Computed values

- ordered Ge0.5Si0.5O2 in I-4, at the lattice parameters of SnSiO4: DFT-PBEsol electron band mass 0.57 m_e
- Ti2ZrPb3O9 in Cmm2: DFT-PBE (remark: doubtful) electron band mass 1.14 m_e
- ordered Sc0.6In0.4N in Immm: DFT-r2SCAN (remark: doubtful) electron band mass 0.51 m_e
- HgZrN2 in R-3m: WC electron band mass 0.17 m_e
- ordered MoSe0.25Te1.75 in P3m1, ε_[1-100] = -1%, uniaxial: DFT-PBEsol (remark: doubtful) electron band mass 0.56 m_e
- MgCo2O4 (magnesium cobaltite) in Pmmn: r²SCAN+rVV10 electron band mass 1.13 m_e
- SnRb2BrClI4 in I4mm, at the lattice parameters of Cs2SnBrClI4: DFT-PBE electron band mass 0.60 m_e
- SnZrHf2O8 in Pmm2: RPBE electron band mass 0.53 m_e
- WPbLi2O6 in P4/m, at the lattice parameters of Li2GeWO6: WC electron band mass 0.31 m_e
- TiSiC2 in R3m: LDA (VWN) (remark: doubtful) electron band mass 0.79 m_e
- tetragonal Ru2Ge3, +0.75% (001) biaxial strain: DFT-r2SCAN electron band mass 2.02 m_e
- ordered Ga0.5Al1.5S3 in Cm: DFT (LDA) electron band mass 0.44 m_e
- PbZnS2 in R3m: DFT (LDA) electron band mass 0.45 m_e
- BiBr (bismuth monobromide) in C2/m, at the lattice parameters of BiI: r²SCAN+rVV10 electron band mass 0.25 m_e
- SrSi6N8 in Imm2: DFT-PBE electron band mass 1.61 m_e
- KCsGe2Br6 in Pm, ε_[100] = -2%, uniaxial: DFT-r2SCAN electron band mass 0.56 m_e
- Tl4V2O7 (thallium pyrovanadate) in P-3m1: DFT-r2SCAN (remark: doubtful) electron band mass 1.39 m_e
- YScGa2O6 in P21/c, -3% biaxial strain in the (001) plane: DFT (LDA) electron band mass 0.40 m_e
- Bi2Te2S, two-dimensional (2D) nanosheet, biaxial strain ε∥ = +1%: PBE+D4 electron band mass 0.09 m_e
- PbBr2 (lead bromide), two-dimensional (2D) nanosheet: DFT-r2SCAN electron band mass 0.35 m_e
- HfTiPb2O6 in Amm2: DFT-PBEsol (remark: doubtful) electron band mass 0.30 m_e
- SnGeSi2O8 in P1, +1.5% uniaxial strain along [001], other dimensions held: DFT-PBE electron band mass 0.73 m_e
- tetragonal tungsten trioxide in P4/ncc, +2.4% (001) biaxial strain: WC (remark: doubtful) electron band mass 0.23 m_e; vs experimental value: unstrained WO3 (P21/c): electron mass 0.9 m_e (298 K, approximate value)
- PbSrSe2 in R-3m: DFT-PBE electron band mass 0.21 m_e
- ordered AlAs0.5Sb0.5 in Ima2: RPBE electron band mass 0.15 m_e
- Cd8S3Se5 in C2/m: mBJ (remark: doubtful) electron band mass 0.24 m_e
- PbSnBa2O6 in I4/m: DFT-r2SCAN electron band mass 0.29 m_e
- Al2GaB3N6 in Cm: vdW-DF-C09 electron band mass 0.55 m_e
- RbCa4AsO3 in P-6m2: revTPSS electron band mass 0.38 m_e
- alpha-silicon nitride, ε_[11-20] = -1%, uniaxial: DFT-PBEsol electron band mass 0.69 m_e; vs experimental value: Si3N4 (amorphous): electron mass 0.5 m_e (film, approximate value)
- Si2CO6 in C222: DFT-PBEsol electron band mass 0.54 m_e
- ordered Sn0.5Ge0.5Te, two-dimensional (2D) nanosheet, biaxial strain ε∥ = +2%: DFT (LDA) electron band mass 0.10 m_e